Computed values

CaPt2AlSi (No. 129) was studied in MS-B86bl, where its density of states within about 0.2 eV of the Fermi energy equals 0.542 states/eV per atom.
Within PBEsol, Sc3SbIn2F14 (No. 44) is found to have a directionally averaged hole effective mass (harmonic mean) of 1.452 m₀.